Simulation summary

cubic Ca3PI3 (space group Pm-3m), neutral iodine vacancy (VI), 28 atoms per supercell | DFT-HSE06 (remark: doubtful) | theoretical widest gap near the Fermi level: 1.125 eV
BiInAsSb (space group R3m), (11-20) surface, 6.2 Å film | DFT-PBEsol | surface energy: 0.44 J/m2
intermetallic AlCu, (11-20) surface slab, thickness: approx. 10 Å | DFT-PBEsol | density of states within about 0.2 eV of the Fermi level: 0.292 states/eV per atom
MoP (space group P-6m2), (11-20) surface, 8.0 Å film | DFT-PBE (remark: doubtful: it includes the strain energy of another functional's geometry) | surface energy: 2.43 J/m2
lacunar spinel Ta4GaSe8(001), thickness t = 15.5 Å | DFT-PBE | density of states within about 0.2 eV of the Fermi level: 0.368 states/eV per atom
β-Ga2O3 (space group C2/m), (100) surface, 11.9 Å film | DFT-r2SCAN | theoretical band gap: 2.86 eV [experiment: bulk Ga2O3 (β, C2/m): optical gap = 4.7 eV (single crystal, (100) face, UV transmission)]
Al4P3As (space group Cm) | PBE0@PBE | theoretical smallest direct gap: 3.070 eV
hexagonal BN (space group P-6m2), atomically thin sheet, number of layers: 3 | DFT (LDA) | electron affinity: 1.79 eV [experiment: BN (cubic, F-43m): electron affinity = -0.3 eV]
monoclinic intermetallic Nb3Mo4 (space group C2/m) | DFT-PBE | lattice constant a: 10.23 Å | lattice constant b: 3.209 Å | lattice constant c: 7.181 Å | density: 9.420 g/cm³ | mean distance to the nearest neighbour: 2.758 Å | β of the conventional cell: 97.87 °
hexagonal CsMgCl3 (space group P63/mmc), (11-20) surface, 14.9 Å film | AM05 | ionization potential: 6.57 eV
MgO (space group Fm-3m), neutral Mg vacancy, 54-atom cell | DFT-PBE | net spin moment of the cell: 1.999 μB | largest spin moment on one atom: 0.176 μB
tetragonal yttrium indium nitride YInN2(001) (space group I41/amd), thickness t = 9.3 Å | DFT-HSE06 (remark: doubtful: the step to a band edge, which was taken from another method's bands, may not hold here) | theoretical smallest direct gap: 1.065 eV
monoclinic zirconium tin sulfide ZrSnS4 (space group P2/m), atomically thin sheet, number of layers: 2 | LDA (VWN) (remark: doubtful: the gap is so narrow that the bands may be crossed or inverted) | theoretical band gap: 0.06 eV
tetragonal Bi2O2Te(101) (space group I4/mmm), thickness t = 7.6 Å | DFT-PBE | surface energy: 0.44 J/m2
orthorhombic Ga5As4Sb(100) (space group Imm2), thickness t = 8.1 Å | PBE0@PBE | electron affinity: 3.39 eV
orthorhombic magnesium scandium boride MgScB4 (space group Immm) | DFT-PBE | volume: 9.9 Å³/atom